Simulation summary

crystal, case, functional, remark, result
Li + Ge system (two neutral atoms in free space), lowest-lying electronic state obtained, scalar-relativistic r²SCAN, -, ε_HOMO(R = 0.3 Å) -6.62 eV; ε_HOMO(R = 0.35 Å) -6.57 eV; ε_HOMO(R = 0.4 Å) -6.46 eV; ε_HOMO(R = 0.45 Å) -6.27 eV; ε_HOMO(R = 0.5 Å) -6.04 eV; ε_HOMO(R = 0.6 Å) -5.65 eV
otherwise hydrogen-covered silicon (110) surface, "reaction BH3(g) → BH2* + H* (dissociative adsorption) at two top atoms that surface each other across a trough (bare Si and bare Si), 1.25 nm² surface cell", RPBE//r²SCAN+rVV10, not checked against measurements, reaction energy relative to the separated reactants -1.80 eV